Simulation summary

Au2Al2Se3S in P1 / WC (remark: doubtful: it includes the strain energy of another functional's geometry) / AuAlS2–AuAlSe2 mixing energy (C2/c endmembers as reference): 7.172 meV per atom
Au2Al2SeS3 in P1 / PBEsol+D3 (remark: doubtful: it includes the strain energy of another functional's geometry) / AuAlS2–AuAlSe2 mixing energy (C2/c endmembers as reference): 6.847 meV per atom